Calculated properties

When the (0 1 0) BaMg5Pt2 surface (space group Immm) (slab thickness = 12.2 Å) is calculated with HSE12s, the density of states within about 0.2 eV of the Fermi level is 0.494 states/eV per atom.